First-principles data

r2SCAN+D3(BJ) run on Pt4S3Se7Sn in P3m1 finished: V/N = 21.2 Å³/atom
PET-OMat-S (machine-learned potential) run on intermetallic FeRhPdMn in I-4m2 (remark: doubtful: it relaxed to a cell whose proportions differ from the given one's by over 8%) finished: V/N = 14.3 Å³/atom
r²SCAN run on intermetallic Fe5RhPt2 in P3m1 finished: formation enthalpy = 0.00 eV atom⁻¹
MACE-MPA-0 (machine-learned potential) run on S4SeSr5 in C2/m finished: isotropic shear modulus μ (Hill approximation) = 31.32 GPa, Young's modulus E in the Hill approximation = 76.58 GPa, Hill-averaged Poisson ratio = 0.223, speed of sound (longitudinal, polycrystalline) = 4.833 km/s, polycrystalline shear wave velocity = 2.887 km/s, θD from elastic constants = 311.4 K
WC run on Ni4Au5 in I4/mmm finished: mean density of states in a window of roughly ±0.2 eV centred on EF = 1.271 states/eV per atom, largest on-site spin moment = 0.339 μB
MACE-MPA-0 (machine-learned potential) run on platinum aluminum silicide (Pt2AlSi) in P2_1/m finished: isotropic shear modulus μ (Hill approximation) = 63.96 GPa, Young's modulus E in the Hill approximation = 170.0 GPa, Hill-averaged Poisson ratio = 0.329, speed of sound (longitudinal, polycrystalline) = 4.596 km/s, polycrystalline shear wave velocity = 2.321 km/s, θD from elastic constants = 310.3 K
LAK run on Cl4H2Si2 in P2_1/c (remark: doubtful) finished: hole effective mass (harmonic mean over directions) = 5.921 m0
rMGGAC run on Cl2HY in P6_3/mmc, +1% uniaxial strain along [1-100] finished: hole effective mass (harmonic mean over directions) = 1.924 m0
r²SCAN run on intermetallic SrPt2Zn3 in C2/m finished: mass density = 9.540 g/cm^3, mean nearest-neighbor separation = 2.644 Å, unit-cell edge length a = 15.22 Å, unit cell dimension b = 4.294 Å, unit-cell parameter c = 7.960 Å, conventional unit-cell parameter β = 115.6 deg
SevenNet-0 (machine-learned potential) run on intermetallic Ti4NbCo5 in P4/mmm finished: frequency of the lowest Γ-point optical mode (negative values denote imaginary frequencies) = 38.84 cm-1
r2SCAN+D3(BJ) run on Re2S4Se2Ti in P3m1 finished: computed E_gap = 0.00 eV
MACE-MPA-0 (machine-learned potential) run on cerium copper ruthenium silicide (Ce2CuRuSi2) in P-4m2 finished: formation enthalpy = -0.57 eV atom⁻¹